Computed values

GGA-PBE predicts that Rb4BrF3 [Pm-3m] (remark: doubtful) has a hole mass (harmonic mean over directions) of 3.625 m_e.